DFT results

ωB97X-D3(BJ) predicts that gaseous MoBr5 (name: molybdenum pentabromide) has a ZPVE of 0.133 eV, an ω_min (harmonic) of 11 cm-1 and a maximum harmonic vibrational wavenumber of 369 cm-1.

ωB97X-D3(BJ) gives gaseous InBr3(C2H4)⁻ (doublet, anion of: tribromo(ethylene)indium) a ZPVE of 1.439 eV.

ωB97X-D3(BJ) predicts that gaseous W(OH)⁻ (quintet, anion of: hydroxotungsten) has a ZPVE of 0.311 eV.

ωB97X-D3(BJ) predicts that gaseous Ta(NMe2)3 (name: tris(dimethylamido)tantalum) has a ZPVE of 6.708 eV.

ωB97X-D3(BJ) gives gaseous Cr(CO)3 (name: tricarbonylchromium) (remark: a ground state's spin is unsure) a ZPVE of 0.604 eV, an ω_min (harmonic) of 44 cm-1 and a maximum harmonic vibrational wavenumber of 2164 cm-1.

ωB97X-D3(BJ) gives gaseous MoO(NH2) (name: amidooxomolybdenum) a ZPVE of 0.749 eV, an ω_min (harmonic) of 210 cm-1 and a maximum harmonic vibrational wavenumber of 3661 cm-1.

ωB97X-D3(BJ) predicts that gaseous AlOBr⁺ (doublet, cation of: bromooxoaluminium) has a ZPVE of 0.103 eV.

ωB97X-D3(BJ) gives gaseous IrHF3 (name: trifluorohydridoiridium) a ZPVE of 0.384 eV, an ω_min (harmonic) of 59 cm-1 and a maximum harmonic vibrational wavenumber of 2527 cm-1.